Calculated properties

At the r2SCAN+rVV10 level, the reaction Ga(C2H5)2* → GaC2H5* + H* + C2H4(g) (β-hydride elimination; the group's β H atom goes to a surface Al atom that is three or more bonds from its site) at two bonded surface atoms (Al-H and As-Ga(C2H5)2) on otherwise clean AlAs(110) (1.36 nm² cell) shows a Bader charge of the reacting Al atom at the transition state of 2.03 e, a Bader charge of the reacting Ga atom at the transition state of 1.09 e and a Bader charge of the reacting H atom at the transition state of -0.48 e.
At the r2SCAN+rVV10 level, the etch step *AlF + *O + HF(g) + H2O(g) → *AlF-F + *O-H + H2O(g) (HF splitting its H-F bond over AlF and O, with H2O as the proton's relay) on a-Al2O3 with 7.2 F atoms/nm² (one Al at the site, pre-reaction Al–F 1.78 Å, Al–O 1.80/1.88/1.88/1.88 Å, 1.11 nm² supercell) (remark: one patch of a glass that a learned potential made; one site of one small amorphous model; the saddle covers only a later part of the step; the surface is metastable, as it has a lower form; charges from the smooth valence density) shows a Bader charge of the reacting Al atom at the transition state of 2.52 e and a Bader charge of the reacting F atom at the transition state of -0.85 e.
At the r2SCAN+rVV10 level, the reaction H2O(g) + Cl* → OH* + HCl(g) (exchange with a surface group; the molecule's H atom bonds to the surface group's Cl atom, and the rest of the molecule stays on the surface) at a surface Al atom on otherwise clean (10-10)-oriented AlN surface (with an H-terminated N neighbour, 1.23 nm² supercell) (remark: the saddle may be that of another motion) shows a Bader charge of the reacting Al atom at the transition state of 2.45 e, a Bader charge of the reacting Cl atom at the transition state of -0.36 e, a Bader charge of the reacting O atom at the transition state of -1.43 e and a Bader charge of the reacting H atom at the transition state of 0.35 e.
According to r2SCAN+rVV10, the ligand transfer F* + In(CH3)3 → CH3* + InF(CH3)2, which hands CH3 to a top Al atom (originally bonded to 5 F) on α-AlF3(01-12) at its fivefold site (1.92 nm² cell) has a Bader charge of the reacting Al atom at the transition state of 2.61 e, a Bader charge of the reacting F atom at the transition state of -0.87 e, a Bader charge of the reacting In atom at the transition state of 1.47 e and a Bader charge of the reacting C atom at the transition state of -0.69 e.